Simulation summary

- Ti₈C₃N₄ in C2/m, V_N[0] (site 2 of 3), 30-atom cell: LDA density of states within about 0.4 eV of the Fermi level 0.508 states/eV per atom